Computed values

formula; space group; system; method; remark; result; experiment
ordered MgZr0.5Ti0.5S3; R3, no. 146; -; DFT-PBE; -; "m_h* (harmonic average over directions) 0.635 m0; shear modulus (VRH average) 31.53 GPa; isotropic Young's modulus in the Voigt–Reuss–Hill (VRH) scheme 82.58 GPa; elastic stiffness coefficient c11 120.5 GPa; elastic stiffness coefficient c12 55.75 GPa"; -
Ca2In3As3; P4mm, no. 99; [110] axis strained uniaxially by +0.5%; DFT-PBEsol; -; calculated energy gap 0.00 eV; -
Ge; P43212, no. 96; [110] axis strained uniaxially by +1.5%; GFN1-xTB (tight binding); -; calculated energy gap 0.47 eV; -
Pb3S2Se; P31m; -; DFT-PBEsol; -; ΔH_f -0.42 eV per atom; -
Sr2TiNbO6; P4/mmm; +1.5% biaxial strain in the (001) plane; SevenNet-0 (machine-learned potential); -; mean atomic volume 13.3 Å³ per atom; -
BP; P-6m2, no. 187; -; SevenNet-l3i5 (machine-learned potential); doubtful: it includes the strain energy of another functional's geometry; ΔH_f -0.01 eV per atom; BP (cubic, F-43m): formation enthalpy -0.629 eV/atom (295 K, from violet phosphorus)
Fe2CoPd; P4/mmm; -4.5% biaxial strain in the (001) plane; DFT-PBE; -; "lattice constant a 2.624 Å; lattice constant c 7.186 Å; theoretical density 9.301 g/cm^3; mean nearest-neighbor separation 2.508 Å; d_min(Co–first shell) 2.469 Å; longest Co–X distance (X = first-shell neighbor) 2.624 Å"; -
MoReS4; -; sheet; DFT-PBE; -; workfunction 4.47 eV; -
W2ReS5Se; -; sheet; DFT-PBEsol; doubtful; workfunction 3.76 eV; -
IrCo2Ni; Pmm2, no. 25; -; PET-OMat-S (machine-learned potential); without LO-TO splitting; highest-frequency Γ mode without LO–TO splitting 259 1/cm; -
Pb2CdFeO4; Pmmm, no. 47; -; PBE+U; -; magnetic moment per atom 0.49 μB/atom; -
AgCuO; Cmcm, no. 63; -; GLLB-SC; -; average electron effective mass 2.02 m0; -
TiPtSe4; P2/m, no. 10; at p = 4 GPa; r2SCAN+D3(BJ); -; "longest Pt–X distance (X = first-shell neighbor) 2.532 Å; relative volume change -8.327 %"; -
TaIrO4; P21/c, no. 14; -; DFT-PBEsol; -; ΔH_f -1.91 eV per atom; -
Ag2HCl; R-3m, no. 166; -; DFT-PBE; -; average electron effective mass 0.11 m0; -
HfZr2CN2; C2, no. 5; -; DFT-PBE; -; "lattice constant a 5.644 Å; cell length b 9.809 Å; lattice constant c 3.266 Å; theoretical density 9.028 g/cm^3; mean nearest-neighbor separation 2.293 Å"; -